Calculated properties

Calculations on Cs₃TlSe₂O₈ [P3̄m1] with DFT-r2SCAN yield an effective mass of holes in the a–b plane of 2.5 m_0 and a hole eff. mass (c direction) of 4.3 m_0.
Calculations on Ir₉Ti₂Sc [P4/mmm] with DFT-r2SCAN yield an average Bader volume per Sc atom of 8.7 Å3, an average Bader volume per Ti atom of 8.3 Å3 and an average Bader volume per Ir atom of 16.6 Å3.
Calculations on NpURb₂Se₆ [Fm3̄m] with r²SCAN+rVV10 yield an electron effective mass mn* (density of states) of 12 m_0, a Nc at 300 K of 9.8e+20 cm^-3, an energy distance to the next-lowest conduction band with the same spin orientation of 0.00 eV, an energy separation to the opposite-spin conduction band minimum of 0.20 eV, an effective mass of holes of 1.1 m_0 and a mdh* of 2.8 m_0.
Calculations on Zn₂Rh₂La₃Si₄ [Immm] with DFT-r2SCAN yield an unscreened free-electron (Drude) plasma energy of 3.46 eV, a minimum unscreened plasma energy over polarizations of 3.02 eV, an energy of the lowest-lying plasmon of 14.14 eV, an absorptance averaged over the solar spectrum in the opaque limit of 46 %, a luminous transmittance of a 10 nm thick film of 24 % and a width of the hyperbolic frequency range of 0.00 eV.
With DFT-HSE06, we obtain for NaCaLaCl6 [P-31c] a calculated energy band gap of 6.16 eV.
With DFT-r2SCAN, we obtain for GaNiCu₂S₄ [I4̄2m] a ΔEf of -0.53 eV/atom.
With DFT-r2SCAN, we obtain for Gd3Pd7P4 [C2/m] a C46 of -6.2 GPa.
Calculations on Sc6Ni2Pt [Immm] with DFT-r2SCAN yield a nearest-neighbour Ni–Ni distance of 2.24 Å, a nearest-neighbour Sc–Ni distance of 2.55 Å and a nearest-neighbour Sc–Pt distance of 2.78 Å.
With r²SCAN+rVV10, we obtain for Si₂Se₃S [Cm] a C46 of 1.8 GPa.
Calculations on AgTeSe₃ [C2/m] with r²SCAN+rVV10 yield a mean atomic volume of 25.4 Å^3/atom.
With r²SCAN+rVV10, we obtain for YbCa₂SbBr₃ [P4/mmm] a ΔEf of -1.90 eV/atom.
With DFT-r2SCAN, we obtain for Cs2NaMn(CN)6 [P21/c] a bulk elastic modulus of 20 GPa.